* Rb4PCl [P-6m2], at 1 GPa: PET-OMat-S (machine-learned potential) volume per atom 35.3 A^3/atom